DFT results

crystal & case & theory & remark & ⟨ICOHP⟩ of intact Si–N back bonds, before modification, surface Si sites taking up 1 added F [eV] & ICOHP_avg,after of retained Si–N back bonds for surface Si coordinated by 1 added F [eV] \\
\hline
1.3 nm⁻² HF adsorbed on β-Si3N4(0001) with 6.0 nm⁻² OH and 6.0 nm⁻² NH & 1.50 nm² surface cell & r2SCAN+rVV10 & a rebuilt layer, which a real surface needn't reach; from a provisional projection; the starting surface has a lower form & -8.11 & -8.48 \\